First-principles data

AlHI2* dissociation to AlHI* + I* at the (110) surface of molybdenum by harmonic transition-state theory on rev-vdW-DF2 (remark: this method missed its lab check on barriers) → log10 of the reactive sticking probability at 300 °C 0.0